Compound	Space group	Case	Theory	Conduction band minimum below the vacuum level [eV]
(010)-oriented Au2PRbSe4 surface	I222	12.0 Å film	HSE	3.2
(010)-oriented HgS2Zn surface	Cm	9.8 Å film	r²SCAN	4.4